Computed values

* Rb3ZnF7 (P4/mbm): r2SCAN net magnetization 0.12 T, DOS spin polarization at EF -100 %
* Cu2SbF8 (C2/m): r2SCAN net magnetization 0.081 T, DOS spin polarization at EF -100 %
* Na2EuGe6O14 (C2): r2SCAN net magnetization 0.28 T, DOS spin polarization at EF 88 %
* Ag3MnI2Cl6 (C2/m): r2SCAN+U+rVV10 net magnetization 0.11 T, DOS spin polarization at EF 25 %
* EuAg (Pnma): r2SCAN net magnetization 1.49 T, DOS spin polarization at EF 34 %
* TlCe4S8 (C2/m): r2SCAN+rVV10 net magnetization 0.028 T, DOS spin polarization at EF 99 %
* ordered Zr0.5Ti0.5NiGe2 (P4mm): r2SCAN net magnetization 0.11 T, DOS spin polarization at EF 14 %
* NaSn2MoF8 (P-1): r2SCAN+U net magnetization 0.18 T
* ZnV2O4 (P1): r2SCAN+U net magnetization 0.16 T
* Ba2CuMgSb2F14 (P-1): r2SCAN+U net magnetization 0.038 T
* RbEuAsS3 (P21/c): r2SCAN+rVV10 net magnetization 0.52 T
* Ti2CrIr2PdAl2 (P-4m2): r2SCAN net magnetization 0.13 T, DOS spin polarization at EF -43 %